DFT results

With rev-vdW-DF2//r2SCAN+rVV10, we obtain for CF4 on α-quartz SiO2(0001) with 9.7 geminal silanols per nm² (coverage 0.70 per nm², intact) (remark: the same calculation in r2SCAN+rVV10 missed its lab check) an adsorption energy (negative if bound) of -0.15 eV.